| compound | space group | theory | calculated band gap [eV] |
|---|---|---|---|
| SrCaSn2As2 | P4mm | HSE06 | 0.0 |
| SrSiO3 | #221 | GW (G0W0 from r2SCAN) | 5.9 |
| Ni2CoV2O8 | Cmce | HSE06 | 3.4 |
| AmBe2K2F8 | #166 | HSE06 | 2.5 |